r2SCAN+rVV10 run on bare (110) surface of rutile SnO₂, etch step ClF3(g) → ClF2 (on 1 O) + F (on 1 Sn) (ClF3 breaking its Cl-F bond), cell area 1.29 nm² (remark: sensitive to the slab's thickness; charges from the smooth valence density) finished: summed Bader partial charge of the atoms supplied by the gas (after reaction, before product desorption) = -0.29 e
r2SCAN+rVV10 run on anatase TiO₂(101), bare, reaction Si2Cl6 → SiCl3* + SiCl3* (dissociative adsorption; SiCl3 = trichlorosilyl), cell area 1.16 nm² (remark: charges from the smooth valence density) finished: TS Bader charge summed over the atoms from the gas = 0.25 e, total Bader charge of the incoming gas-phase atoms with the products adsorbed = 0.43 e
r2SCAN+rVV10 run on hexagonal La₂O₃(0001) surface, bare, etch step HF(g) → F (on 1 La) + H (on 1 O) (HF splitting its H-F bond, starting over La and O), cell area 1.20 nm² (remark: charges from the smooth valence density) finished: summed Bader partial charge of the atoms supplied by the gas (after reaction, before product desorption) = -0.12 e
r2SCAN+rVV10 run on clean GaAs(110) surface, etch step SOCl2(g) → Cl (on 1 Ga) + SOCl (on 1 As) (SOCl2 breaking its S-Cl bond), cell area 1.35 nm² (remark: charges from the smooth valence density) finished: net charge of the gas-derived atoms at the transition state from Bader analysis = -0.30 e, summed Bader partial charge of the atoms supplied by the gas (after reaction, before product desorption) = -0.83 e
r2SCAN+rVV10 run on bixbyite-structured Y₂O₃ (111) surface without adsorbates, etch step CH3Cl(g) → CH3 (on 1 O) + Cl (on 3 Y) (CH3Cl breaking its C-Cl bond), cell area 1.94 nm² (remark: charges from the smooth valence density) finished: net charge of the gas-derived atoms at the transition state from Bader analysis = -0.21 e, summed Bader partial charge of the atoms supplied by the gas (after reaction, before product desorption) = -0.29 e
r2SCAN+rVV10 run on bare wurtzite ZnO(10-10), etch step SF4(g) → F (on 2 Zn) + SF3 (on 1 O) (SF4 breaking its S-F bond), 1.34 nm² cell (remark: charges from the smooth valence density) finished: summed Bader partial charge of the atoms supplied by the gas (after reaction, before product desorption) = -0.28 e
r2SCAN+rVV10 run on non-crystalline SiO₂ with free OH at an areal density of 1.4 nm⁻², etch step (*O)3Si(OH) + HCl(g) → (*O)2SiCl(OH) + *OH (HCl breaking the Si-O back bond), reaction site: Si, initial bonds to O: 1.62, 1.63, 1.65 and 1.66 Å, bond broken: 1.66 Å, cell area: 1.45 nm² (remark: one patch of a glass that a learned potential made; one site of one small amorphous model; the surface is metastable, as it has a lower form; charges from the smooth valence density) finished: net charge of the gas-derived atoms at the transition state from Bader analysis = -0.06 e, summed Bader partial charge of the atoms supplied by the gas (after reaction, before product desorption) = -0.12 e
r2SCAN+rVV10 run on bare GaP(110), etch step *GaCl2 + Cl2(g) → *GaCl2-Cl + Cl (on 1 P), where Cl is shared with Ga (Cl2 splitting its Cl-Cl bond; once the site has reacted with 2 Cl2), 1.25 nm² cell (remark: charges from the smooth valence density) finished: summed Bader partial charge of the atoms supplied by the gas (after reaction, before product desorption) = -1.14 e
r2SCAN+rVV10 run on clean Cu₂O(111) surface, etch step Br2(g) → 2 Br (each on 1 Cu), with the surface's Cu-Cu formed, and Cu-Cu and Cu-Cu parted (Br2 breaking its Br-Br bond), cell area 1.24 nm² (remark: the surface is metastable, as it has a lower form; charges from the smooth valence density) finished: summed Bader partial charge of the atoms supplied by the gas (after reaction, before product desorption) = -0.93 e